CaMg3Au (space group P21/m) by DFT-r2SCAN → ε_1 at 633 nm -15, ε″(633 nm) 13
Pd12Ag3Au (space group P4/mmm) by DFT-r2SCAN → net magnetization 0.16 μB/atom